According to HISS, oxygen vacancy (V_O) in amorphous indium zinc oxide with In:Zn = 1:1 (Fermi level at the conduction band minimum, against ½O2) (remark: a learned potential made the glass; not checked against measurements) has a sample-to-sample standard deviation of the sum of the lowest formation energy and the long-range migration barrier, charge state +2 of 0.32 eV.
At the r2SCAN meta-GGA level, substitutional Si on the Ga site (SiGa) in monoclinic Ga2O3 (tetrahedral Ga site, charge +1) shows an on-site force constant of Si along the softest direction of 37.0 eV/Å², an on-site force constant of Si along the intermediate principal axis of 42.4 eV/Å² and an on-site IFC of Si (stiffest axis) of 43.8 eV/Å².
According to RPBE//rev-vdW-DF2, the reaction AlCl2I* → AlClI* + Cl* on Al-terminated γ-TiAl(110) has a barrier height from the adsorbed reactant to the transition state of 0.18 eV and an Ea,app (from the gas-phase reactant) of -1.07 eV.
According to r2SCAN+rVV10//rev-vdW-DF2, the reaction CoCp(CO)2* → Co(cyclo[CCHCHCHCH])(CO)2* + H* on Co(0001) (remark: this method puts whole depositions too far uphill; its magnetic state may differ from rev-vdW-DF2's) has an energy change of the surface reaction, each species adsorbed on its own of -0.01 eV.